Formula	Symmetry	Case	Method	Remark	Formation enthalpy [eV/atom]
Ba2Ga2SnGeSb6	Pm	-	DFT-r2SCAN	-	-0.37
Ba3As2S8	P-3m1	-	PET-OMat-S (machine-learned potential)	-	-1.07
Sc2Zr2Fe2Si3Ge	Cm	-	DFT-PBEsol	-	-0.84
CsLaTe2	P63/mmc	-	DFT-r2SCAN	-	-1.78
Sn4Hg2Se3Te3	Pm	-	PET-MAD-S 1.6 (machine-learned potential)	-	-0.29
Sn2S3Se	Cm	-	rev-vdW-DF2	-	-0.46
MgIn2CuAl3Ge2	Amm2	-	DFT-r2SCAN	-	0.01
ZrGe3	Cmcm	-	DFT-PBEsol	-	-0.48
BiTeO3I	P21/c	-	rVV10	-	-1.18
Hf2PtSi2	P4/mbm	-	DFT-PBEsol	-	-1.01
Ir2Si	Pnma	-	DFT-r2SCAN	-	-0.49
MgB2F8	C2/m	two-dimensional crystal, 1-layer-thick film	DFT-r2SCAN	doubtful: it includes the strain energy of another functional's geometry	-3.28
ZrTa3W8	P3m1	-	DFT-r2SCAN	-	0.04
LaLuO3	R-3	-	OFR2	-	-3.56
ZnGaAlO4	Imma	-	DFT (LDA)	-	-2.50
Cd2Al8Sb2AsP5Se2	Pm	-	r2SCAN+D3(BJ)	doubtful: it includes the strain energy of another functional's geometry	-0.57
Nb4CoRh3	Fmm2	-	DFT-PBEsol	-	-0.30
HfCoNiGa	F-43m	-	PET-OMat-S (machine-learned potential)	-	-0.49
phi-AgIn2	I4/mcm	-	DFT-r2SCAN	-	-0.04
BaIr2GaSn	P4/nmm	-	r2SCAN+SOC	doubtful: it includes the strain energy of another functional's geometry	-0.48
Ba5Mg	C2/m	-	SOGGA	doubtful: it includes the strain energy of another functional's geometry	0.03
Hf2Zr3Se7Te3	Cm	-	DFT-r2SCAN	doubtful: it includes the strain energy of another functional's geometry	-1.40
RuRhCoAl	P3m1	-	r2SCAN+rVV10	-	-0.22
corundum-type Mg4Ta2O9	P-3c1	-	DFT-r2SCAN	-	-3.14